Calculated properties

- gamma-InSe: rev-vdW-DF2 lowest ω_opt(Γ) (< 0 if imaginary) 37.91 cm⁻¹
- L12 Fe₃Ga, +2% biaxial strain in the (001) plane, other dimensions held: HSE06 magnetic moment per atom 2.18 μB per atom
- Sn₆STe₅ in P3̄m1, trigonal, -4.5% biaxial strain in the (10-10) plane, other dimensions held: PBEsol strain energy Es 48.54 meV/atom, mean in-plane normal stress in the tension-positive convention -6.474 GPa
- CoPt₂Cu₃ in Cmcm, orthorhombic: LDA (remark: doubtful: it includes the strain energy of another functional's geometry) formation energy -0.01 eV per atom
- Zn3S2Se in P-4m2: PBEsol lowest ω_opt(Γ) (< 0 if imaginary) 53.13 cm⁻¹, average lattice thermal conductivity at 300 K 15.48 W/mK, phonon thermal conductivity perpendicular to the c-axis at 300 K 16.45 W/mK, c-axis κ_lat at 300 K 13.55 W/mK, lattice thermal conductivity (κxx + κyy + κzz)/3 at 300 K with one isotope per element 16.22 W/mK
- ScCu4In in F-43m: OFR2 near-Fermi-level density of states (DOS, window half-width ≈ 0.2 eV) 0.106 states/eV per atom
- MoRh in Cmmm, orthorhombic: r²SCAN electron-phonon coupling strength λ 0.362, 300 K electron mean free path 13.18 nm
- AuAlSeS in P2: r²SCAN electron effective mass 0.34 mₑ
- ordered Ge₀.₅Si₄.₅C in Pmm2, orthorhombic: PBEsol (remark: without LO-TO splitting) highest optical phonon frequency at Γ 602 cm⁻¹
- CsRb₂MgBr₅ in Immm, orthorhombic: PBEsol (remark: without LO-TO splitting) highest optical phonon frequency at Γ 240 cm⁻¹
- ordered Si₁.₅Ge₀.₅C₃ in Cm, monoclinic: PBEsol formation energy 0.68 eV per atom
- BaCa2S3 in Immm: PBEsol electron effective mass 0.47 mₑ